When the (010) surface plane of ordered Ga0.8Al0.2As in Cm (t_film = 8.1 Å) is calculated with MACE-MPA-0 (machine-learned potential), the specific surface energy is 0.58 J/m². We ran DFT-HSE06 on ZnTe (zinc telluride) and found that its calculated max. energy gap near EF is 2.305 eV and its calculated highest occupied to lowest unoccupied eigenvalue gap is 2.305 eV. Measurements on it find a band gap of 2.26 eV (298 K).